Computed values

r²SCAN predicts that La$_{2}$PdPtAu (P2$_{1}$/m) has a principal component of the electric field gradient at the gold site of -22.5 ×10²¹ V/m², an asymmetry parameter of the electric field gradient at Au of 0.44, an absolute value of eQV_zz/h at the gold nucleus of 297 MHz and a highest Au NQR frequency of 153 MHz.
r²SCAN gives α-SrCN$_{2}$ (at 300 K) a percent of heat-carrying phonon scattering due to four-phonon processes of 9 and a percentage of lattice thermal conductivity from wave-like tunnelling of 3.